- o-hafnia (Pca2₁, No. 29): r2SCAN root-mean-square displacement of hafnium atoms along a at 298 K 0.051 Å, rms vibrational amplitude of Hf in the b direction at 298 K 0.052 Å, root mean square atomic displacement (Hf, ∥ c, 298 K) 0.053 Å, root-mean-square displacement of oxygen atoms along a at 298 K 0.066 Å, rms vibrational amplitude of O in the b direction at 298 K 0.067 Å, root mean square atomic displacement (O, ∥ c, 298 K) 0.070 Å
- tetragonal Ra₃In₂O₅Cl₂ (I4/mmm, No. 139): r2SCAN root mean square atomic displacement (Cl, ∥ c, 298 K) 0.129 Å, r.m.s. amplitude of thermal vibration of Cl transverse to the c-axis at T = 298 K 0.106 Å